Simulation summary

At the HSE06 level, the O diffusion step Si(2+)–Si(3+)–O at the interface of SiO2 with (001)-oriented silicon (structural model B, entry 15, r(Si–Si) = 2.32 Å, θ(Si–O–Si) = 138°) shows an energy difference for the hop (final minus initial) of 6.86 eV and a migration barrier E_m of 7.54 eV.

According to PET-MAD (a learned potential), an atom of antimony migrating across linkage 30 (Si²⁺-O-Si³⁺, bond angle of 171 degrees) at a rough, +6.0%-strained interface between Si(001) and SiO2 has an energy difference for the hop (final minus initial) of 0.154 eV and a migration barrier E_m of 1.25 eV.

According to PET-MAD (a learned potential), Si hopping along Si⁰-Si³⁺-O at a Si(001)/SiO2 interface, model A (entry 2: Si-Si 2.33 Å, Si-O-Si 124°) has an energy difference for the hop (final minus initial) of 0.248 eV and a migration barrier E_m of 1.09 eV.

At the r2SCAN (CP2K, on a learned potential's structure) level, B hopping along Si⁰-Si³⁺-O at a Si(110)/SiO2 interface, model A (entry 1: Si-Si 2.33 Å, Si-O-Si 125°) at -3.0% strain with charge +1 shows an energy difference for the hop (final minus initial) of -1.35 eV and a migration barrier E_m of 1.15 eV.

At the PET-MAD (a learned potential) level, germanium migrating along the 131° Si⁴⁺-O-Si⁴⁺ bridge at site 27 of amorphous SiO2 model G under an applied strain of +8.0% shows an energy difference for the hop (final minus initial) of 0.0549 eV and a migration barrier E_m of 0.871 eV.

At the PET-MAD (a learned potential) level, gallium moving along the O-Sc-O linkage formed by scandium substitution for Si⁴⁺ in model C of a thick interface between Si(001) and SiO2 (around site 2, Si-O-Si angles of 129° and 114°) shows an energy difference for the hop (final minus initial) of 0.110 eV and a migration barrier E_m of 0.447 eV.

According to PET-MAD (a learned potential), Li hopping along O-Si⁴⁺-O at a Si(001)/SiO2 interface, model B (around 21: Si-O-Si 150° and 141°) at -1.5% strain with charge +1 has an energy difference for the hop (final minus initial) of -0.619 eV and a migration barrier E_m of 0.143 eV.

According to PET-MAD (a learned potential), Si hopping along Si¹⁺-O-C(for Si⁴⁺) at a Si(110)/SiO2 interface, model A (across 8: Si-O-Si 135°) has an energy difference for the hop (final minus initial) of -1.91 eV and a migration barrier E_m of 0.0454 eV.

According to HSE06 (CP2K, on a learned potential's structure), the O–Si(IV)–O migration pathway of sodium at the interface between Si(001) and SiO2 for charge state +1 (structure B strained by -1.5%, around site 15, Si–O–Si bridges of 143° and 135°) has an energy difference for the hop (final minus initial) of -1.17 eV and a migration barrier E_m of 0.0175 eV.

According to PET-MAD (a learned potential), one sulfur atom moving along the Si⁰–Si⁺¹–O pathway at the model A interface between (001) silicon and SiO2 (entry 29, with a 2.37 Å Si–Si bond and a 141° Si–O–Si angle) has an energy difference for the hop (final minus initial) of 0.588 eV and a migration barrier E_m of 1.91 eV.

According to PET-MAD (a learned potential), Ga hopping along Si¹⁺-Si³⁺-O at a rough Si(001)/SiO2 interface (entry 5: Si-Si 2.34 Å, Si-O-Si 128°) with charge +2 has an energy difference for the hop (final minus initial) of 0.684 eV and a migration barrier E_m of 1.14 eV.

At the PET-MAD (a learned potential) level, beryllium diffusion via Si⁰–Si²⁺–O in Si(001)/SiO2 interface model A (entry 4, d(Si–Si) = 2.37 Å, ∠Si–O–Si = 126°) shows an energy difference for the hop (final minus initial) of -1.54 eV and a migration barrier E_m of 0.419 eV.

At the PET-MAD (a learned potential) level, C hopping along Si⁰-Si¹⁺-O at a Si(111)/SiO2 interface, model A (entry 40: Si-Si 2.33 Å, Si-O-Si 140°) at -6.0% strain shows an energy difference for the hop (final minus initial) of 2.85 eV and a migration barrier E_m of 3.50 eV.

At the PET-MAD (a learned potential) level, P hopping along Si¹⁺-O-Si²⁺ at a rough Si(001)/SiO2 interface (across 19: Si-O-Si 146°) at +6.0% strain shows an energy difference for the hop (final minus initial) of 0.782 eV and a migration barrier E_m of 0.926 eV.

According to PET-MAD (a learned potential), the elementary diffusion step of thallium along O–Si(IV)–O at the SiO2/Si(001) interface with +3.0% applied strain (model A, around site 30, Si–O–Si bridge angles 161° and 154°) has an energy difference for the hop (final minus initial) of 6.65 eV and a migration barrier E_m of 6.65 eV.

According to PET-MAD (a learned potential), the S diffusion hop along the Ga–O–Si⁴⁺ path with Ga on one Si⁴⁺ site in a-SiO2 (model B, across 2, ∠Si–O–Si = 117°) has an energy difference for the hop (final minus initial) of 0.464 eV and a migration barrier E_m of 0.775 eV.